When Hf₃GeO [#63] (ε_[100] = -1.2%, uniaxial) is calculated with r²SCAN, the distance from Ge to its farthest first-shell neighbor is 2.808 Å and the ⟨ε_⊥⟩ is 0.402 %.

When Sr2TeSe2 [I4/mmm] is calculated with AM05, the m_e* is 0.30 mₑ.

We ran LAK on CsMoSO₆ [#149] and found that its largest atomic spin magnetic moment is 0.826 Bohr magnetons.

When Tl₂AsGeH [#11] is calculated with HSE, the computed band-gap energy is 0.0 eV.

When Cs₂MoOBr₅ [#107] is calculated with BEEF-vdW, the m_e* is 1.75 mₑ.

When gallium(III) phosphate [#180] is calculated with HSE, the E_f is -2.3 eV/atom. Measurements on GaPO4 (trigonal, P3121) find a formation enthalpy of -1413 kJ/mol.

We ran WC on TaAsTe [#129] and found that its mean density of states in a window of roughly ±0.2 eV centred on E_F is 0.630 states/eV per atom.

We ran r²SCAN on CsCl-type yttrium monoarsenide and found that its ρ is 5.966 g cm⁻³, its nearest-neighbor distance averaged over all atoms is 3.094 Å, its lattice parameter a is 3.573 Å and its ⟨d⟩ from the As site to its 8 NNs is 3.094 Å. Experimentally, YAs (Fm-3m) has a density of 5.59 g/cm³ (298 K).

When Ti₂Cu₃ [#139] (strained +2.25% in shear between [001] and [100]) is calculated with r²SCAN, the computed band-gap energy is 0.0 eV.

When Au3BiSe4 [I-42m] is calculated with r2SCAN+D3(BJ), the computed band-gap energy is 0.0 eV.

When Cd₇Se₅Te₂ [#160] is calculated with Stillinger-Weber (force field), the c44 is 24.87 GPa, the Poisson's ratio (Voigt–Reuss–Hill average) is 0.272, the v_L (polycrystal) is 3.813 km s⁻¹, the transverse elastic wave velocity in the polycrystal is 2.134 km s⁻¹ and the θ_D from the mean sound velocity is 229.1 K.

We ran HISS on C₁₂H₁₆NiO₂Te₈ [#2] and found that its computed band-gap energy is 0.0 eV.